DFT results

crystal & case & method & remark & result \\
\hline
Si(100)-(2×1), with one Cl on each dimer atom & etch step (*Si)2(*SiCl)SiCl + HCl(g) → (*Si)2SiCl2 + *SiHCl (HCl breaking the Si-Si dimer bond), 1.18 nm² cell & HSE06-D3(BJ)//r²SCAN+rVV10 & not checked against measurements & E$_{ads}$ of the reactant prior to reaction (more negative = stronger binding) -0.17 eV; reaction energy relative to the separated reactants -0.10 eV \\
α-cristobalite SiO2(101) with 4.9 single silanols per nm² & reaction O-VOCl2* + H2O → O-VOCl(OH)* + HCl (co-reactant's ligand exchange; following O-H* + VOCl3 → O-VOCl2* + HCl; the grafted V is bonded to one O of the surface), 1.63 nm² cell & HSE06-D3(BJ)//r²SCAN+rVV10 & not checked against measurements & adsorption energy before reaction, E(adsorbed) − E(separated) -0.68 eV; reaction energy after desorption of the gaseous product, relative to the separated reactants 0.21 eV; energy of reaction from isolated reactants to isolated products, at the best site identified 0.07 eV; energy change from separated reactants to products still adsorbed on the surface -0.30 eV; ΔE$_{des}$ of the gaseous product 0.50 eV \\